Calculated properties

| Formula | Space group | System | Theory | Remark | Result |
|---|---|---|---|---|---|
| the reaction Ru(CO)4* → Ru(CO)3* + CO* on Ru/Si-terminated CsCl-type RuSi(110) precovered with 4.1 I per nm² | - | 0.97 nm² cell | harmonic transition-state theory on r2SCAN+rVV10//rev-vdW-DF2 | the same calculation in rev-vdW-DF2 missed its lab check on clean surfaces' barriers; the saddle has no imaginary mode on a rigid slab; the saddle is mainly another motion than the bond's breaking; may be too fast, as any rise to the separated fragments isn't counted | log10 of the forward rate coefficient in s⁻¹ at 200 °C 8.1; log10 of the forward rate coefficient in s⁻¹ at 300 °C 8.8; log10 of the forward rate coefficient in s⁻¹ at 400 °C 9.3; base-10 logarithm of the reaction probability per incident gas molecule at 300 °C, if not blocked by the layer 0.0 |
| the reaction SiHCl3* → SiCl3* + H* on Si-terminated IrSi(011) (axes b < a < c) precovered with 7.6 Si per nm² | - | 1.57 nm² cell | RPBE//rev-vdW-DF2 | - | transition-state energy referenced to the vapour-phase reactant 0.67 eV; ΔΔE_TS (covered − clean, each vs. gas phase) 0.27 eV |
| Na/Y co-doped zinc-blende ZnO (4.17% Na and 4.17% Y, as fractions of cation sites) | - | stress-free, one quasi-random Zn44Na2Y2O48 cell | r2SCAN+rVV10 | - | V/N_cation 24.04 Å^3 |
| amorphous oxide with a metal composition of In:Ga:Zn = 1:4:1 | - | Ga atom (bonded to 5 O; 3.86 Å from the defect) at an O vacancy holding one H (charge +1; as H on metal; the missing O was bonded to 3 Ga and 1 Zn; nearest metals Ga at 1.8 Å, Ga at 2.0 Å, Ga at 2.4 Å, Zn at 2.6 Å and Ga at 3.6 Å) | r²SCAN | not checked against measurements; a learned potential made the glass; without the cell's charged background, about 0.2 eV higher per unit of positive charge; with the core hole its sign may differ | Ga 1s XPS binding energy shift (initial-state approximation) referenced to the mean of all Ga sites in the defect-free film 0.00 eV; initial-state contribution to the Ga 1s binding energy shift, referenced to the same atom with no defect present -0.02 eV |
| amorphous oxide with a metal composition of In:Ga:Zn = 3:1:1 | - | O atom (bonded to 1 In, 1 Ga and 1 Zn; 3.21 Å from the defect) at interstitial H (charge -1; as a hydroxyl; nearest metals In at 2.3 Å, Zn at 2.3 Å, Zn at 2.6 Å, In at 2.7 Å and In at 2.8 Å) | LAK on r2SCAN geometries | such values missed their lab check; a learned potential made the glass; it may ionize in a larger cell; metals trap two of the electrons, and in HSE06 such forms are almost never as stable as charge +1 | C_Q(¹⁷O) 4.68 MHz |
| splitting of adsorbed H2 into 2 adsorbed hydrogen atoms on the molybdenum (110) surface carrying 12.5 CO species per square nanometer | - | 1.12 nm² cell | optB88-vdW//rev-vdW-DF2 | not checked against measurements | energy of reaction with all species adsorbed separately -0.59 eV |
| Ir(MeCp)(cod) adsorbed on Ir(111) precovered with 7.4 O per nm² | - | 1.61 nm² cell, cod: 1,5-cyclooctadiene | r2SCAN+rVV10//rev-vdW-DF2 | the same calculation in rev-vdW-DF2 missed its lab check on clean surfaces; includes a transfer of charge that depends on the cell, and is probably overstated; it binds differently on the clean surface | ΔE_ads relative to the clean surface (positive = weaker adsorption) 0.14 eV |
| polar orthorhombic (Pca21) ZrO2 with Ba on 6.25% of the cation sites and compensating vacancies on 3.12% of the O sites | - | clamped to the polar phase's (001) plane at 0% biaxial strain, in its own lowest orientation, one quasi-random Zr30Ba2O62 cell | r2SCAN+rVV10 | not checked against measurements | energy above the polar Pca2_1 film 0.0 meV per formula unit |
| non-crystalline Ga-Zn oxide of metal composition Ga:Zn = 2:1 | - | O atom (bonded to 3 Ga; 3.31 Å from the defect) at an O vacancy holding two H (charge 0; as two H on metals; the missing O was bonded to 2 Ga and 2 Zn; nearest metals Ga at 2.2 Å, Ga at 2.4 Å, Zn at 2.5 Å, Zn at 2.6 Å and Ga at 3.6 Å) | LAK on r2SCAN geometries | such values missed their lab check; a learned potential made the glass | C_Q(¹⁷O) 5.19 MHz |
| amorphous In-Ga oxide (In:Ga = 1:2) | - | Ga atom (bonded to 4 O; 3.23 Å from the defect) at an O vacancy holding one H (charge +1; as H on metal; the missing O was bonded to 2 In and 2 Ga; nearest metals Ga at 1.9 Å, In at 2.1 Å, In at 2.3 Å, Ga at 2.5 Å and Ga at 3.7 Å) | LAK on r2SCAN geometries | such values missed their lab check; a learned potential made the glass; the structure isn't a minimum in HSE06 | ⁷¹Ga NMR quadrupolar coupling parameter C_Q 13.0 MHz |
| monoclinic ZrO2 | P21/c | Be on Zr's site, charge -1, spin 1/2, about C1 symmetry, nucleus: Zr with 7 O at 2.03 to 2.29 Å, 4.25 Å from the atom with the most spin | r2SCAN on HSE06 geometries | this charge is never the stable one; the isotropic part lacks core polarization; in a test radical the isotropic part was over 25% off the all-electron value | ⁹¹Zr anisotropic hyperfine coupling constant b (A∥ = a + 2b) -5.97 MHz |
| clean MgO(100) surface | - | one impact of a neutral 35 eV Ar atom, incident along the normal, aimed at a point 0.1 Å from the highest atom, which is O, on a line that passes 0.09 Å from O at the top and 0.10 Å from Mg 2.1 Å below the top, slab at 0 K, depths below the host's highest atom, negative above it | r2SCAN molecular dynamics | one trajectory, not a mean | depth of the impinging particle after 48.2 fs of simulation time -0.42 Å; depth of the impinging particle after 78.8 fs of simulation time -0.97 Å; depth of the impinging particle after 99.1 fs of simulation time -1.57 Å; depth of the impinging particle after 116.6 fs of simulation time -2.26 Å; depth of the impinging particle after 142.9 fs of simulation time -3.54 Å; depth of the impinging particle after 155.7 fs of simulation time -4.18 Å |
| RuO2 | P42/mnm, No. 136 | rutile-type structure, in tension along [100], other stresses relaxed | r²SCAN | run without spin, though a magnetic state lies lower at the highest stress | lowest phonon frequency at 15% tensile strain (small-supercell wavevectors, translational modes excluded, negative if imaginary) 1.99 THz |
| YAl3N4 | Cm, No. 8 | beryllium substitutional on yttrium, an ordered alloy | r²SCAN | - | Be–N nearest-neighbour bond length for charge +1 1.75 Å; off-center distance of the Be dopant, charge state +1 0.36 Å |
| adsorbed CH3CCH on Si/Ti-terminated Ti5Si3(0001) | - | - | rev-vdW-DF2 | this method missed its lab check on binding energies; the program warned about an electronic state | G_ads (harmonic), 10 Pa, 200 °C -2.95 eV; G_ads (harmonic), 10 Pa, 300 °C -2.67 eV; G_ads (harmonic), 10 Pa, 400 °C -2.39 eV |
| CH3 adsorbed on Ru(0001) precovered with 2.9 tmm per nm² | - | 1.02 nm² cell, tmm: trimethylenemethane | optB88-vdW//rev-vdW-DF2 | the same calculation in rev-vdW-DF2 missed its lab check on clean surfaces | adsorbate binding energy (negative = attractive) -1.68 eV; ΔE_ads relative to the clean surface (positive = weaker adsorption) 0.65 eV |